crystal	case	method	remark	⁶⁷Zn NMR quadrupolar coupling parameter C_Q [MHz]	quadrupolar asymmetry parameter ηQ
low-density amorphous InGaZnO4 (5.53 g/cm³)	Zn atom (bonded to 4 O; 4.00 Å from the defect) at an O vacancy (charge 0; the missing O was bonded to 1 In, 1 Ga and 1 Zn; nearest metals Zn at 1.4 Å, Ga at 1.7 Å, In at 1.9 Å, Zn at 2.8 Å and Zn at 3.4 Å)	r²SCAN	such values missed their lab check; a learned potential made the glass	23.3	0.46